At the rev-vdW-DF2 level, zirconium nitride fluoride (ZrNF) (space group R-3m) shows a calculated difference between the minimum direct gap and the fundamental band gap of the freestanding monolayer of 0.00 eV, a depth of the highest occupied state below the vacuum level in an isolated layer of 6.33 eV, a vacuum level difference across the freestanding monolayer of 0.00 eV, a calculated bulk-to-monolayer band-gap widening of 0.01 eV and a net magnetic moment per unit area of a freestanding monolayer of 0 μB per nm².
At the r2SCAN+D4 level, Bi2Ge2Te5 (space group P3m1) shows a calculated difference between the minimum direct gap and the fundamental band gap of the freestanding monolayer of 0.09 eV, a depth of the highest occupied state below the vacuum level in an isolated layer of 5.00 eV, a vacuum level difference across the freestanding monolayer of 0.63 eV, a calculated bulk-to-monolayer band-gap widening of 0.19 eV and a net magnetic moment per unit area of a freestanding monolayer of 0 μB per nm².
At the optB86b-vdW level, lithium hydroxide (LiOH) (space group P4/nmm) shows a calculated difference between the minimum direct gap and the fundamental band gap of the freestanding monolayer of 0.00 eV, a depth of the highest occupied state below the vacuum level in an isolated layer of 5.23 eV, a vacuum level difference across the freestanding monolayer of 0.00 eV, a calculated bulk-to-monolayer band-gap widening of -0.57 eV and a net magnetic moment per unit area of a freestanding monolayer of 0 μB per nm².
According to r2SCAN+rVV10, TlOBr (space group Pmmn) (orbitals: Br O Tl) has a calculated difference between the minimum direct gap and the fundamental band gap of the freestanding monolayer of 0.07 eV, a depth of the highest occupied state below the vacuum level in an isolated layer of 7.46 eV, a vacuum level difference across the freestanding monolayer of 0.00 eV, a calculated bulk-to-monolayer band-gap widening of 0.44 eV and a net magnetic moment per unit area of a freestanding monolayer of 0 μB per nm².
According to rev-vdW-DF2, AlZrO2N (space group P3m1) has a calculated difference between the minimum direct gap and the fundamental band gap of the freestanding monolayer of 0.00 eV, a depth of the highest occupied state below the vacuum level in an isolated layer of 6.04 eV, a vacuum level difference across the freestanding monolayer of 2.09 eV, a calculated bulk-to-monolayer band-gap widening of -0.61 eV and a net magnetic moment per unit area of a freestanding monolayer of 0 μB per nm².
According to optB86b-vdW, Si2O3ClF (space group P3) has a calculated difference between the minimum direct gap and the fundamental band gap of the freestanding monolayer of 0.00 eV, a depth of the highest occupied state below the vacuum level in an isolated layer of 8.63 eV, a vacuum level difference across the freestanding monolayer of 0.55 eV, a calculated bulk-to-monolayer band-gap widening of 0.38 eV and a net magnetic moment per unit area of a freestanding monolayer of 0 μB per nm².
According to rev-vdW-DF2, AcHCl2 (space group P63/mmc) has a calculated difference between the minimum direct gap and the fundamental band gap of the freestanding monolayer of 0.34 eV, a depth of the highest occupied state below the vacuum level in an isolated layer of 7.48 eV, a vacuum level difference across the freestanding monolayer of 0.00 eV, a calculated bulk-to-monolayer band-gap widening of 0.14 eV and a net magnetic moment per unit area of a freestanding monolayer of 0 μB per nm².
According to r2SCAN+rVV10, NbSe2Cl2 (space group C2/m) has a calculated difference between the minimum direct gap and the fundamental band gap of the freestanding monolayer of 0.00 eV, a depth of the highest occupied state below the vacuum level in an isolated layer of 5.53 eV, a vacuum level difference across the freestanding monolayer of 0.00 eV, a calculated bulk-to-monolayer band-gap widening of 0.54 eV and a net magnetic moment per unit area of a freestanding monolayer of 0 μB per nm².
According to optB86b-vdW, yttrium oxybromide (YOBr) (space group P4/nmm) has a calculated difference between the minimum direct gap and the fundamental band gap of the freestanding monolayer of 0.00 eV, a depth of the highest occupied state below the vacuum level in an isolated layer of 7.32 eV, a vacuum level difference across the freestanding monolayer of 0.00 eV, a calculated bulk-to-monolayer band-gap widening of 0.28 eV and a net magnetic moment per unit area of a freestanding monolayer of 0 μB per nm².
According to vdW-DF3-opt2, molybdenum dichloride dioxide (MoO2Cl2) (space group Fmm2) has a calculated difference between the minimum direct gap and the fundamental band gap of the freestanding monolayer of 0.10 eV, a depth of the highest occupied state below the vacuum level in an isolated layer of 8.23 eV, a vacuum level difference across the freestanding monolayer of 0.00 eV, a calculated bulk-to-monolayer band-gap widening of 0.31 eV and a net magnetic moment per unit area of a freestanding monolayer of 0 μB per nm².
At the r2SCAN+rVV10 level, La2GeI2 (space group R-3m) shows a calculated difference between the minimum direct gap and the fundamental band gap of the freestanding monolayer of 0.00 eV, a depth of the highest occupied state below the vacuum level in an isolated layer of 5.07 eV, a vacuum level difference across the freestanding monolayer of 0.00 eV, a calculated bulk-to-monolayer band-gap widening of 0.03 eV and a net magnetic moment per unit area of a freestanding monolayer of 0 μB per nm².
According to optB86b-vdW, alpha-tin selenide (space group Pnma) has a calculated difference between the minimum direct gap and the fundamental band gap of the freestanding monolayer of 0.05 eV, a depth of the highest occupied state below the vacuum level in an isolated layer of 4.47 eV, a vacuum level difference across the freestanding monolayer of 0.00 eV, a calculated bulk-to-monolayer band-gap widening of 0.45 eV and a net magnetic moment per unit area of a freestanding monolayer of 0 μB per nm².